Calculated properties

* amorphous Y2Si2O7, reaction Si-O + NH3 → Si-NH2 + H-O of one molecule with one Si-O bond, at one 1.61 Å bond picked for a low transition state, with the attacked Si bonded to 4 O, and the leaving O to 1 Si and 2 Y at angles of 120° and 130° to the bond: rev-vdW-DF2 on r²SCAN+rVV10 geometries (remark: the same calculation in r2SCAN+rVV10 missed its lab check on reaction energies; a learned potential made the glass; other bonds change too; the search is unsure in glasses with a metal; the attacked bond doesn't fully break) reaction energy relative to the gas-phase molecule and the pristine glass (negative = exothermic) 0.45 eV
* the reaction AlClF2* → AlClF* + F* on Al-terminated D023-ZrAl3(110): rev-vdW-DF2 (remark: this method puts whole depositions too far uphill) energy of reaction with all species adsorbed separately 0.26 eV
* the reaction HCOOH* → CHOH* + O* on Rh(111) precovered with 3.0 CH2CHCH2 per nm², 1.01 nm² cell: RPBE//rev-vdW-DF2 (remark: not checked against measurements) energy of reaction with all species adsorbed separately 0.56 eV
* reaction Cu(vtms)* → Cu* + vtms* on Al/Cu-terminated η2-CuAl(001) (axes b < c < a), vtms: vinyltrimethylsilane, SiC5H12: r²SCAN+rVV10//rev-vdW-DF2 (remark: this method puts whole depositions too far uphill) energy of reaction with all species adsorbed separately 0.25 eV
* decomposition of surface-bound NH3 to surface-bound NH2 and H on Ir(211) with 14.6 coadsorbed F atoms per nm², lateral cell area: 1.09 nm²: rev-vdW-DF2 (remark: not checked against measurements; the layer rearranges into a lower form than its reference; the layer rearranges into a higher form than its reference, and a lower one may exist; the layer has a lower arrangement that the search missed) energy of reaction with all species adsorbed separately 1.85 eV
* O3(a) → O2(a) + O(a) on the Ru(10-15) surface with a preadsorbed oxygen density of 8.9 atoms/nm², lateral cell area: 1.35 nm²: RPBE//rev-vdW-DF2 (remark: not checked against measurements; an adsorbed state may be short-lived; it may split as it lands; the layer rearranges into a higher form than its reference, and a lower one may exist; the search may have missed a lower arrangement of the layer) energy of reaction with all species adsorbed separately -1.88 eV
* SiH2N(CH3)2(ads) → N(CH3)2(ads) + SiH2(ads) on mixed-terminated (Co/Si) CoSi2(110): optB88-vdW//rev-vdW-DF2 (remark: not checked against measurements) energy of reaction with all species adsorbed separately -0.11 eV
* surface reaction SiH4* + I* ⟶ SiH3* + HI* over Si-terminated Mo3Si(110) with 5.9 nm⁻² of preadsorbed I, lateral cell area: 1.35 nm²: rev-vdW-DF2 (remark: not checked against measurements; an adsorbed state may be short-lived) energy of reaction with all species adsorbed separately 0.39 eV
* the reaction C2* → 2 C* on Al-terminated NiAl(100): r²SCAN+rVV10//rev-vdW-DF2 (remark: not checked against measurements) energy of reaction with all species adsorbed separately -1.37 eV
* the reaction CH3CNCH3* → CH3NCCH2* + H* on Al-terminated Ni2Al3(10-11): optB88-vdW//rev-vdW-DF2 (remark: not checked against measurements) energy of reaction with all species adsorbed separately -0.19 eV
* clean Ge(100) p(2×2) with asymmetric dimers, etch step (*Ge)2(*GeI)GeI → the surface without it + GeI2(g) (GeI2 leaving, with its neighbour's I; once the site has reacted with 1 I2), A = 1.28 nm² per surface cell: RPBE//r²SCAN+rVV10 (remark: r2SCAN+rVV10 missed its lab check on desorption; for the first to leave a perfect terrace; its electronic state is in doubt) ΔEr for forming the separated products 2.57 eV
* decomposition of CCHCHCHCHC* into CCHCHCCHC* and H* over the Mo/Si-terminated (110) facet of MoSi2 in its tetragonal phase: r²SCAN+rVV10//rev-vdW-DF2 (remark: not checked against measurements) energy of reaction with all species adsorbed separately 0.30 eV
* elementary step RuO3(OH)* + H* → RuO3* + H2O* on Al/Ru-terminated RuAl(110): rev-vdW-DF2 (remark: this method puts whole depositions too far uphill) energy of reaction with all species adsorbed separately 0.74 eV
* reaction HfH(cyclo[CCHCHCHCH])Cp(NH)Cl* → Hf(cyclo[CCHCHCHCH])Cp(NH)Cl* + H* on Hf/N-terminated HfN(100): r²SCAN+rVV10//rev-vdW-DF2 (remark: this method puts whole depositions too far uphill) energy of reaction with all species adsorbed separately 0.77 eV
* bond scission in Ta(HI)(NH)I4* to give Ta(NH)I4* and HI* on the N-terminated ε-TaN(10-11) slab: optB88-vdW//rev-vdW-DF2 (remark: this method puts whole depositions too far uphill) energy of reaction with all species adsorbed separately -3.04 eV
* Si(100)-(2×1), with one Br on each dimer atom, etch step (*Si)2SiBr2 + H2O(g) → (*Si)SiBr2(OH) + *SiH (H2O breaking the Si-Si back bond; once the site has reacted with 1 Br2), 1.18 nm² cell: r²SCAN+rVV10 (remark: not checked against measurements; includes the strain of a crowded layer; one ligand starts as a bridge to another atom; other bonds change too) reaction energy from separated reactants to product -1.48 eV
* CH2CHC* → CHCHC* + H* on Pt(111): optB88-vdW//rev-vdW-DF2 (remark: not checked against measurements) energy of reaction with all species adsorbed separately 0.50 eV
* Si0.5Ge0.5(100)-(2×1), with one H on each dimer atom, etch step (*Ge)(*Si)Si(OH)2 + H2O(g) + H2O(g) → (*Ge)Si(OH)3 + *SiH + H2O(g) (H2O breaking the Si-Si back bond, with a second H2O as the proton's relay; once the site has reacted with 1 H2O), at the Si that starts bonded to O at 1.64, O at 1.65, Si at 2.36 and Ge at 2.41 Å, whose 2.36 Å bond breaks, 1.22 nm² cell: HSE06-D3(BJ)//r²SCAN+rVV10 with a ωB97M-V cluster correction (remark: not checked against measurements; one random arrangement of the alloy; other bonds change too) energy of reaction for infinitely separated reactants and products -0.92 eV, ΔE (separated reactants → adsorbed products) -2.36 eV, desorption energy of the gas-phase product 1.44 eV
* Si40C44H60 model of a-SiC:H at 42 at% H, reaction Si-C + HBr → Si-Br + H-C of one molecule with one Si-C bond, one 1.88 Å Si–C bond picked for a low transition state, attacked Si bonded to 3 C and 1 Si, leaving C bonded to 2 H and 2 Si at 111°, 111° and 112° to the bond: r²SCAN on r²SCAN+rVV10 geometries (remark: the same calculation in r2SCAN+rVV10 missed its lab check on reaction energies; the glass is a bond-switching model) reaction energy relative to the gas-phase molecule and the pristine glass (negative = exothermic) -0.36 eV
* decomposition of SiIN(C(CH3)(NCH(CH3)2))(CH(CH3)2)* to iPr-amd* and SiI* on the Ni/Si termination of NiSi(010) (b < a < c axis convention), iPr-amd: N,N'-diisopropylacetamidinate: optB88-vdW//rev-vdW-DF2 (remark: not checked against measurements) energy of reaction with all species adsorbed separately -0.75 eV
* reaction Ir(CO)2* → Ir(CO)* + CO* on Si-terminated IrSi(011) (axes b < a < c) precovered with 15.3 Si per nm², lateral cell area: 1.57 nm²: RPBE//rev-vdW-DF2 (remark: this method puts whole depositions too far uphill; the surface itself rearranges; the layer rearranges into a lower form than its reference; an adsorbed state may be short-lived; the layer is metastable) energy of reaction with all species adsorbed separately 0.73 eV
* amorphous phase of La2Si2O7, reaction Si-O + HCl → Si-Cl + H-O of one molecule with one Si-O bond, at one 1.61 Å bond of the attacked SiO4 unit, selected for low transition-state energy, the leaving O bound to 1 Si and 2 La at 99° and 109° from the bond: r²SCAN on r²SCAN+rVV10 geometries (remark: the same calculation in r2SCAN+rVV10 missed its lab check on reaction energies; a learned potential made the glass; other bonds change too; the search is unsure in glasses with a metal; the molecule falls apart with no barrier; the attacked bond doesn't fully break; includes a lasting rearrangement of the glass) reaction energy relative to the gas-phase molecule and the pristine glass (negative = exothermic) 0.39 eV